According to DFT (PBEsol), RuCoNi [I4mm] has a DOS near EF (about ±0.2 eV) of 1.436 states/eV per atom, a Fermi-surface average of vF of 2.953 10⁵ m/s, a spin polarization near the Fermi level of -4.01 %, a largest on-site spin moment of 0.858 μ_B, an isotropically averaged Drude plasma energy of 6.079 eV and an intraband plasma energy for polarisation parallel to the basal plane of 6.506 eV.

According to r2SCAN meta-GGA, MnNbAs2 [P-3m1] ((0001) biaxial strain, ε = +2%) has a DOS near EF (about ±0.2 eV) of 0.617 states/eV per atom, a Fermi-surface average of vF of 3.603 10⁵ m/s, a spin polarization near the Fermi level of -35.90 % and a largest on-site spin moment of 3.289 μ_B.

According to DFT-LDA, Ge2Au2Te5 [P-3m1] (remark: doubtful) has a DOS near EF (about ±0.2 eV) of 0.398 states/eV per atom.

According to DFT (PBEsol), TiP [P63/mmc] has a DOS near EF (about ±0.2 eV) of 0.375 states/eV per atom.

At the rVV10 level, ReAsBr [P-6m2] (same cell size and shape as RePBr) shows a DOS near EF (about ±0.2 eV) of 0.930 states/eV per atom, a spin polarization near the Fermi level of 12.19 % and a largest on-site spin moment of 0.415 μ_B.

At the LAK level, MgGe2TiTe5 [P3m1] (+0.75% shear strain between [1-100] and [0001]) shows a DOS near EF (about ±0.2 eV) of 0.318 states/eV per atom, a spin polarization near the Fermi level of 54.40 % and a largest on-site spin moment of 0.366 μ_B.

According to DFT (PBEsol), tetragonal tungsten disilicide [I4/mmm] (under uniaxial strain of -3% in the [100] direction, other dimensions fixed) has a DOS near EF (about ±0.2 eV) of 0.100 states/eV per atom, an E(ε) − E(0) of 17.80 meV per atom and a σ (uniaxial, tension positive) of -14.50 GPa.

At the DFT (PBE) level, VPtSi [F-43m] shows a DOS near EF (about ±0.2 eV) of 0.762 states/eV per atom, a Fermi-surface average of vF of 1.698 10⁵ m/s, a spin polarization near the Fermi level of 96.65 % and a largest on-site spin moment of 0.939 μ_B.

At the WC level, TaNbC2 [P-6m2] shows a DOS near EF (about ±0.2 eV) of 0.828 states/eV per atom.

According to optB88-vdW, ZrHfCl6 [P-31m] (remark: doubtful) has a DOS near EF (about ±0.2 eV) of 0.249 states/eV per atom.

At the DFT (PBE) level, Ga3AlBi4 [R3m] shows a DOS near EF (about ±0.2 eV) of 0.073 states/eV per atom.

At the DFT-LDA level, InGaPSb [P3m1] ((0001) biaxial strain, ε = +2%) shows a DOS near EF (about ±0.2 eV) of 0.155 states/eV per atom and a Fermi-surface average of vF of 3.129 10⁵ m/s.

At the DFT (PBEsol) level, InBSb2 [R3m] shows a DOS near EF (about ±0.2 eV) of 0.229 states/eV per atom.

At the r2SCAN meta-GGA level, TiNbGe2 [Cmmm] (pressurized to 10 GPa) shows a DOS near EF (about ±0.2 eV) of 0.434 states/eV per atom and a Fermi-surface average of vF of 4.619 10⁵ m/s.

At the DFT (PBEsol) level, Pt2Ni2GeSi3 [Pm] (+1.6% biaxial strain in the (001) plane) shows a DOS near EF (about ±0.2 eV) of 0.320 states/eV per atom, an E(ε) − E(0) of 5.888 meV per atom and a mean biaxial stress (tension positive) of 4.313 GPa.

According to LDA+U, GdIn3 [Pm-3m] has a DOS near EF (about ±0.2 eV) of 0.469 states/eV per atom and a largest on-site spin moment of 6.933 μ_B.